Relaxed structures from a DFT study of an SnS-type monolayer of GeSe; at +1% biaxial strain

They can include metastable forms, forms that only their symmetry keeps from distorting, and reference structures, such as a clean host or a free molecule. Many lattices were held, and may come from another functional.

A free-standing sheet (2 Ge and 2 Se atoms), relaxed in r2SCAN+rVV10:
4
Lattice="4.6619 0 0 0 3.8101 0 0 0 17" pbc="T T F"
Se 1.374 0 6.91
Ge 2.749 1.905 7.992
Ge 0.006 0 9.008
Se 1.381 1.905 10.09

A free-standing sheet (2 Ge and 2 Se atoms), relaxed in r2SCAN:
4
Lattice="4.8004 0 0 0 3.7905 0 0 0 17" pbc="T T F"
Se 1.421 0 6.915
Ge 2.806 1.895 7.994
Ge 0.03 0 9.006
Se 1.415 1.895 10.085

A free-standing sheet (2 Ge and 2 Se atoms), relaxed in PBEsol:
4
Lattice="4.1113 0 0 0 3.9827 0 0 0 17" pbc="T T F"
Se 1.175 0 6.869
Ge 2.473 1.991 7.933
Ge 4.068 0 9.067
Se 1.254 1.991 10.131

A free-standing sheet (2 Ge and 2 Se atoms), relaxed in LDA:
4
Lattice="4.0661 0 0 0 3.9518 0 0 0 17" pbc="T T F"
Se 1.153 0 6.883
Ge 2.457 1.976 7.925
Ge 4.012 0 9.075
Se 1.25 1.976 10.117
